With transition-state theory on optB88-vdW//r2SCAN+rVV10, we obtain for the reaction Si(OH)(OtBu)3 → Si(OtBu)3* + OH* (Si(OH)(OtBu)3 = tris(tert-butoxy)(hydroxy)silane) at a full inhibitor layer of butanethiol (bound by BuSH → C4H9S* + ½ H2; 6.1 per nm²), less one molecule per cell, on bare W(110) slab (supercell area 1.48 nm², p_gas = 10 Pa) (remark: not checked against measurements; a surface atom is drawn up, over an unknown barrier; from a constrained structure, not a true saddle; its electronic state is in doubt; the final products' energy is unknown; the reference layer relaxed to a lower form; with estimated vibrations) a log10 of the site-normalized net reaction rate in s⁻¹ at 150 °C, with competing channels neglected of -78.8, a log10 of the site-normalized net reaction rate in s⁻¹ at 250 °C, with competing channels neglected of -64.6 and a log10 of the site-normalized net reaction rate in s⁻¹ at 350 °C, with competing channels neglected of -54.9.